Compound & Functional & Remark & r(Nb-F), leaving ligand, reactant geometry [Å] & Total bond order to the leaving ligand (Wiberg-Mayer analysis) & Reciprocal of the compliance constant of the bond that breaks [N/m] & net charge on the dissociating ligand in the undissociated reactant from Bader analysis [e] & Vertical electronic dissociation energy (unrelaxed fragments) [kJ mol⁻¹] \\
\hline
gas-phase reaction NbF3 → NbF2 + F & PBE0-D3(BJ) & a ground state's spin is unsure & 1.878 & 0.82 & 287 & -0.69 & 568 \\
gas-phase reaction Nb(NtBu)F3 → Nb(NtBu)F2 + F & PBE0-D3(BJ) & - & 1.874 & 0.76 & 411 & -0.68 & 616 \\